Computed values

Task: estimate the RPBE result for Ag2CoO2 (space group R-3m) (remark: doubtful).
Answer: mean density of states in a window of roughly ±0.2 eV centred on E_F 0.394 states/eV per atom and electron spin polarization in an energy window around E_F -57.49 %

Task: estimate the r2SCAN result for Ti4TaW3C4 (space group Cm) (+1% biaxial strain in the (001) plane).
Answer: d_max from C to its first coordination shell 2.178 Å and lattice strain Δd/d_0 of the (001) planes -1.028 %